First-principles data

- SmCrGe3 [No. 194]: DFT-PBE volume per atom 18.6 Å³ per atom
- Mn6Ti2C5 [No. 166]: DFT-PBE volume per atom 9.9 Å³ per atom
- TiTa2C3 [No. 164]: MACE-MPA-0 (machine-learned potential) volume per atom 10.8 Å³ per atom
- GaSb (gallium antimonide) [No. 205]: DFT-PBEsol volume per atom 26.0 Å³ per atom